Sr3VPO8 [R3m, no. 160] was studied in SevenNet-0 (machine-learned potential) (remark: without LO-TO splitting), where its highest phonon wavenumber at q = 0 (without LO–TO splitting) equals 992 1/cm.

Within HSE06+D3(BJ), Hf2TiSe3S3 [P1] is found to have a theoretical smallest valence-to-conduction band gap at the same k-point of 1.498 eV.

Al3SbS4Se2 [Cm, no. 8] was studied in GGA-PBEsol, where its harmonic mean of the directional hole effective masses equals 0.813 mₑ, its polycrystalline shear modulus in the Voigt-Reuss-Hill approximation equals 13.43 GPa, its Young's modulus (Voigt–Reuss–Hill average) equals 33.93 GPa, its Poisson's ratio (Voigt–Reuss–Hill average) equals 0.264 and its longitudinal wave speed cL in a polycrystal equals 3.622 km/s.

CaAl2C2 [P-3m1] was studied in RPA@r²SCAN, where its E_f equals -0.39 eV per atom.

Within r²SCAN+SOC, BaAgCuSi [R3m, no. 160] is found to have a cell volume per atom of 23.2 Å³ per atom.

K3Tl2InI6 [Cm, no. 8] was studied in HSE, where its cell volume per atom equals 45.5 Å³ per atom.

Within HSE, calcite-type lutetium borate (remark: doubtful: it includes the strain energy of another functional's geometry) is found to have an E_f of -3.24 eV per atom.

Within HSE, Ti2VCu [P4_2/mmc, no. 131] is found to have an E_f of 0.07 eV per atom.

A15 trimolybdenum silicide was studied in GGA-PBEsol, where its polycrystalline shear modulus in the Voigt-Reuss-Hill approximation equals 142.3 GPa, its Young's modulus (Voigt–Reuss–Hill average) equals 363.2 GPa, its elastic tensor component C11 equals 508.0 GPa, its elastic tensor component C12 equals 151.8 GPa, its elastic tensor component C44 equals 122.4 GPa and its Poisson's ratio (Voigt–Reuss–Hill average) equals 0.276. Experiment gives it a Young's modulus of 294.2 GPa (293 K), a C11 of 505 GPa (single crystal, nanoindentation) and a C44 of 130 GPa (single crystal, nanoindentation).

ScIrGa2 [Cmcm, no. 63] was studied in r²SCAN+SOC, where its electronic density of states near the Fermi level (within about 0.2 eV) equals 0.534 states/eV per atom.

Within HSE, Ti3O [Cmmm, no. 65] is found to have an E_f of -1.48 eV per atom.

Within HISS, NaGaSSe [I212121] is found to have a theoretical smallest valence-to-conduction band gap at the same k-point of 3.857 eV and a harmonic mean of the directional hole effective masses of 0.593 mₑ.